| crystal | space group | functional | absorption of a small sphere in water (400 to 700 nm) [μm²/μm³] | absorption of a small sphere in water (700 to 1350 nm) [μm²/μm³] |
|---|---|---|---|---|
| Co3Ga2Ge | Cmmm | r2SCAN | 18 | 9.9 |
| AgAu2La4Pt | R-3m | r2SCAN | 27 | 7.2 |
| BCu2Pt6 | Fm-3m | r2SCAN | 20 | 3.9 |
| CaCo2B2N | I4/mmm | r2SCAN | 19 | 5.5 |
| Au2Cu6Ge | P2/m | r2SCAN | 19 | 2.7 |
| Al2AuLaZn | I-4m2 | r2SCAN | 18 | 7.1 |
| Cu3La2Zn | Fmmm | r2SCAN | 29 | 2.8 |
| Sc4Y5 | P6_3/mcm | r2SCAN | 19 | 6.2 |
| Al2La8Ni | C2/m | r2SCAN | 14 | 3.9 |
| Ga2In6Mg | Immm | r2SCAN | 5.3 | 1.3 |
| Au2Mg4Rh | R-3m | r2SCAN | 20 | 5.2 |
| SrIrGe | P63/mmc | r2SCAN | 17 | 6.7 |
| Al3GaPd4Y2 | P-4m2 | r2SCAN | 34 | 4.5 |
| Au2CaP4 | Fddd | r2SCAN | 5.8 | 0.90 |
| Sc3ZrCu2 | P4mm | r2SCAN | 22 | 6.0 |
| BaIrP2Ru | I-4m2 | r2SCAN | 15 | 4.9 |
| IrNTi6 | P-1 | r2SCAN | 12 | 3.9 |
| B4CoMg | Pbam | r2SCAN | 12 | 4.3 |
| Ag4SbS5 | I4/m | r2SCAN | 18 | 15 |
| NdNi2Si2 | I4/mmm | r2SCAN | 20 | 8.5 |
| VFe4 | I4/m | r2SCAN | 10 | 5.1 |
| AuNiY2 | P2_1/m | r2SCAN | 23 | 6.1 |
| Ga3In2Mg8 | Cmmm | r2SCAN | 10 | 4.4 |
| La2PtIn | Cmcm | r2SCAN | 24 | 6.4 |